Simulation summary

Crystal  Symmetry  Theory  Shear modulus μ [GPa]  Tensile modulus [GPa]  Poisson's ratio (μ)  Crystal density [g/cm^3]  Bulk modulus [GPa]  Universal elastic anisotropy (A_U)  experiment
tetragonal VCu2Zn3  P4/mmm  r2SCAN  61.3  159  0.29  8.01  128  1.7  -
AuScO2  R-3m  r2SCAN  44.2  121  0.37  8.24  142  3.5  -
orthorhombic LaFeGa4  Pmma  r2SCAN  44.6  112  0.25  7.13  75.4  0.41  -
monoclinic Ba2HfS4  P2_1/m  r2SCAN+rVV10  10.5  28.4  0.35  4.64  30.7  10  -
4H-ZnS  -  r2SCAN  35.6  92.7  0.30  4.13  78.4  0.18  ZnS (4-coordinated): bulk modulus = 75 GPa; ZnS (cubic, F-43m): shear modulus = 33 GPa (polycrystal, 293 K), Poisson's ratio = 0.31 (polycrystal, 293 K); ZnS (phase not stated): Young's modulus = 74.5 GPa, density = 4 g/cm³ (pigment)
monoclinic MgAg4  C2/m  r2SCAN  28.0  75.9  0.36  8.64  88.8  2.6  -
monoclinic Sc2Mg3Pt4  C2/m  r2SCAN  46.1  123  0.33  10.3  119  1.4  -
tetragonal Rh2PdZn3  P4/mmm  r2SCAN  76.5  201  0.32  10.4  183  0.65  -
tetragonal RhPd4Pt5  P4/mmm  r2SCAN  71.7  195  0.36  16.6  226  0.59  -
orthorhombic La3Rh4Ge4  Immm  r2SCAN  43.1  115  0.34  8.24  117  0.21  density = 8.32 g/cm³ (U3Ni4Si4 type)
tetragonal SrCu2GeP  I4mm  r2SCAN  58.0  142  0.23  6.06  86.2  0.20  -
cubic Cs4KHg3F12  Im-3m  r2SCAN  15.0  40.4  0.35  5.84  44.2  0.29  -
cubic RhPtCuIn  F-43m  r2SCAN  57.0  155  0.36  13.2  189  2.2  -
trigonal In2S  P31m  r2SCAN+rVV10  13.8  36.0  0.30  5.85  30.5  4.0  In2S (phase not stated): density = 5.87 g/cm³
tetragonal YRhInGa4  P4/mmm  r2SCAN  48.7  125  0.28  7.36  93.5  0.14  -
orthorhombic ScZr7  Immm  r2SCAN  47.4  120  0.26  6.04  84.8  0.30  -